(110) tetragonal ZrNb3C2N2 surface (P4/mmm), 6.7 Å film / PET-OMat-S (machine-learned potential) / surface energy 1.10 J/m²
(100) tetragonal SrCaSi4 surface (I-4m2), 4.3 Å film / HSE (remark: doubtful: it includes the strain energy of another functional's geometry) / surface energy 0.88 J/m²
MgCu2Zn4 (R-3m), (0001) surface, 12.4 Å film / HISS (remark: doubtful: it includes the strain energy of another functional's geometry) / surface energy 1.20 J/m²
(10-11) rhombohedral MgMn2F6 surface (R-3), 9.2 Å film / LDA+U (remark: doubtful: it includes the strain energy of another functional's geometry) / surface energy 0.59 J/m²
(110) monoclinic Sr4O3F2 surface (C2/m), 10.2 Å film / DFT-LDA (remark: doubtful: it includes the strain energy of another functional's geometry) / surface energy 1.23 J/m²
WIrCo2 (Cmcm), (001) surface, 8.3 Å film / r²SCAN / surface energy 2.74 J/m²
(11-20) trigonal Al4N2PAs surface (P3m1), 3.5 Å film / GGA-PBEsol / surface energy 0.38 J/m²
(110) L21 CeCu2In surface, 4.7 Å film / r²SCAN (remark: doubtful: it includes the strain energy of another functional's geometry) / surface energy 1.19 J/m²
(110) cubic IrCo2Ga surface (F-43m), 4.1 Å film / PBEsol+SOC (remark: doubtful: it includes the strain energy of another functional's geometry) / surface energy 2.02 J/m²
(100) tetragonal Pt4Cu5 surface (I4/mmm), 3.9 Å film / MEAM (force field) / surface energy 1.69 J/m²
LaCo2Ga5 (Immm), (010) surface, 13.7 Å film / HSE (remark: doubtful: it includes the strain energy of another functional's geometry) / surface energy 1.33 J/m²
(110) cubic LiGaSi surface (F-43m), 4.1 Å film / PET-OMat-S+D3(BJ) (machine-learned potential) / surface energy 1.02 J/m²